- thermal ALD of RhAl on Al/Rh-terminated RhAl(110) from Rh(C2H4)2Cp, then AlH(CH3)2, doses: 10 Pa for 2 s then 100 Pa for 10 s, with 5 s purges: a mean-field microkinetic model on RPBE//rev-vdW-DF2 (worse than guessing on published processes) (remark: this model missed its lab check; the model has no sink for the precursor's carbon, so any that stays limits growth; the cycles deposit an excess of the co-reactant's metal, with solid C favoured; the co-reactant alone keeps depositing its own metal) net number of Al atoms deposited per unit area per cycle at 400 °C 7.4 atoms/nm², net number of Rh atoms deposited per unit area per cycle at 400 °C 0.00 atoms/nm²
- thermal ALD of CoAl on Al/Co-terminated CoAl(110) from Co(iPr-dad)2, then AlH(CH3)2, doses: 10 Pa for 2 s then 100 Pa for 10 s, with 5 s purges, iPr-dad: 1,4-diisopropyl-1,4-diazabutadiene: a mean-field microkinetic model on optB88-vdW//rev-vdW-DF2 (worse than guessing on published processes) (remark: this model missed its lab check; the model has no sink for the precursor's carbon, so any that stays limits growth; no growth of CoAl, with solid C favoured; that may be false, as this functional puts deposition too far uphill) net number of Al atoms deposited per unit area per cycle at 100 °C 0.00 atoms/nm², net number of Co atoms deposited per unit area per cycle at 100 °C 0.00 atoms/nm², net number of Al atoms deposited per unit area per cycle at 400 °C 0.043 atoms/nm², net number of Co atoms deposited per unit area per cycle at 400 °C 0.00 atoms/nm²
- thermal ALD, film: NiAl, starting surface: NiAl(110), mixed Al/Ni termination, pulse sequence: Ni(PF3)4, Al(C2H5)3, doses: 10 Pa for 2 s then 100 Pa for 10 s, with 5 s purges: a mean-field microkinetic model on RPBE//rev-vdW-DF2 (worse than guessing on published processes) (remark: this model missed its lab check; no growth of NiAl; that may be false, as this functional puts deposition too far uphill) net number of Al atoms deposited per unit area per cycle at 100 °C 0.00 atoms/nm², net number of Ni atoms deposited per unit area per cycle at 100 °C 0.00 atoms/nm², net number of Al atoms deposited per unit area per cycle at 200 °C 0.00 atoms/nm², net number of Ni atoms deposited per unit area per cycle at 200 °C 0.00 atoms/nm², net number of Al atoms deposited per unit area per cycle at 300 °C 0.00 atoms/nm², net number of Ni atoms deposited per unit area per cycle at 300 °C 0.00 atoms/nm²
- thermal ALD of TiAl on Al-terminated γ-TiAl(110) from TiCpCl3, then Al(CH3)3, then H2, doses: 10 Pa for 2 s then 100 Pa for 10 s then 100 Pa for 10 s, with 5 s purges: a mean-field microkinetic model on RPBE//rev-vdW-DF2 (worse than guessing on published processes) (remark: this model missed its lab check; the model has no sink for the precursor's carbon, so any that stays limits growth; saturation is unsure, as dense layers rebuild the surface; the cycles deposit an excess of the co-reactant's metal, with solid C favoured; the co-reactant alone keeps depositing its own metal) net number of Al atoms deposited per unit area per cycle at 400 °C 2.4 atoms/nm², net number of Ti atoms deposited per unit area per cycle at 400 °C 0.00 atoms/nm²
- three-step thermal ALD of Al3Ti with Ti(C6H6)2, AlCl3 and H2 pulses, in that order, on Al-terminated Al3Ti(110), doses: 10 Pa for 2 s then 100 Pa for 10 s then 100 Pa for 10 s, with 5 s purges: a mean-field microkinetic model on r²SCAN+rVV10//rev-vdW-DF2 (worse than guessing on published processes) (remark: this model missed its lab check; the model has no sink for the precursor's carbon, so any that stays limits growth; saturation is unsure, as dense layers rebuild the surface; no growth of Al3Ti, with solid TiC favoured; that may be false, as this functional puts deposition too far uphill; the lack of growth may be false, as a ligand can't leave in the model) net number of Al atoms deposited per unit area per cycle at 100 °C 0.00 atoms/nm², net number of Ti atoms deposited per unit area per cycle at 100 °C 0.00 atoms/nm², net number of Al atoms deposited per unit area per cycle at 200 °C 0.00 atoms/nm², net number of Ti atoms deposited per unit area per cycle at 200 °C 0.00 atoms/nm²
- three-step thermal ALD of Al3Ta with TaI5, Al(CH3)2Cl and H2 pulses, in that order, on Al-terminated Al3Ta(110), doses: 10 Pa for 2 s then 100 Pa for 10 s then 100 Pa for 10 s, with 5 s purges: a mean-field microkinetic model on r²SCAN+rVV10//rev-vdW-DF2 (worse than guessing on published processes) (remark: this model missed its lab check; growth from the precursor alone may be false; saturation is unsure, as dense layers rebuild the surface; no growth of Al3Ta, with solid TaC favoured; that may be false, as this functional puts deposition too far uphill) net number of Al atoms deposited per unit area per cycle at 100 °C 0.00 atoms/nm², net number of Ta atoms deposited per unit area per cycle at 100 °C 0.00 atoms/nm², net number of Al atoms deposited per unit area per cycle at 200 °C 0.00 atoms/nm², net number of Ta atoms deposited per unit area per cycle at 200 °C 0.00 atoms/nm²
- three-step thermal ALD of RuAl with RuF5, Al(CH3)3 and H2 pulses, in that order, on Al-terminated RuAl(100), doses: 10 Pa for 2 s then 100 Pa for 10 s then 100 Pa for 10 s, with 5 s purges: a mean-field microkinetic model on optB88-vdW//rev-vdW-DF2 (worse than guessing on published processes) (remark: this model missed its lab check; saturation is unsure, as dense layers rebuild the surface; self-limited growth; the amount may depend on the film's assumed reach) net number of Al atoms deposited per unit area per cycle at 300 °C 3.8 atoms/nm², net number of Ru atoms deposited per unit area per cycle at 300 °C 2.9 atoms/nm²